Computed values

rhombohedral BiAlO3 in R3c, gap: HSE06, wavelength: 589, thickness: 500 by r2SCAN with spin-orbit coupling, by independent particles and with the shift to HSE06's gap, at long wavelengths => zero-frequency IPA refractive index n(0) including spin–orbit interaction 2.37, long-wavelength birefringence in the independent-particle approximation with spin-orbit coupling 0.064